DFT results

At the rev-vdW-DF2 level, the sublimation BiBr3(s) → BiBr3(g) (layered structure, space group C2/m, 2 formula units per primitive cell) (remark: this method missed its lab check on differences between like compounds; probably too high, as the crystal has no thermal expansion or disorder) shows a sublimation entropy at 298 K and 1 bar of 182 J/(mol K). According to rev-vdW-DF2, the sublimation 1/2 Ga2(C4H7O3)2(Me)4(s) → GaC6H13O3(g) (C4H7O3 has SMILES COC(=O)C(C)[O-]) (P21 molecular crystal, primitive cell of 2 formula units) (remark: this method missed its lab check on differences between like compounds; probably too high, as the crystal has no thermal expansion or disorder) has a sublimation entropy at 298 K and 1 bar of 222 J/(mol K). According to rev-vdW-DF2, the sublimation Al2(NHtBu)2(NMe2)4(s) → Al2(NHtBu)2(NMe2)4(g) (molecular crystal, space group P21/c, 2 formula units per primitive cell) (remark: this method missed its lab check on differences between like compounds; probably too high, as the crystal has no thermal expansion or disorder) has a sublimation entropy at 298 K and 1 bar of 244 J/(mol K). At the rev-vdW-DF2 level, the sublimation 1/2 In2(C4H7O3)2(Me)4(s) → InC6H13O3(g) (C4H7O3 has SMILES COC(=O)C(C)[O-]) (molecular crystal, space group P1, 1 formula unit per primitive cell) (remark: this method missed its lab check on differences between like compounds; probably too high, as the crystal has no thermal expansion or disorder; a very soft mode may overstate the entropy and pressure) shows a sublimation entropy at 298 K and 1 bar of 223 J/(mol K). At the rev-vdW-DF2 level, solid Mn(C11H12N)(CO)3 (molecular crystal, space group P-1, 2 formula units per primitive cell) (remark: this method missed its lab check on differences between like compounds; probably too high, as the crystal has no thermal expansion or disorder) shows a sublimation entropy at 298 K and 1 bar of 224 J/(mol K). At the rev-vdW-DF2 level, solid C3H9BF3P (SMILES C[P+](C)(C)[B-](F)(F)F) (molecular solid, P21/m, 2 f.u. per primitive cell) (remark: this method missed its lab check on differences between like compounds; probably too high, as the crystal has no thermal expansion or disorder) shows a sublimation entropy at 298 K and 1 bar of 201 J/(mol K).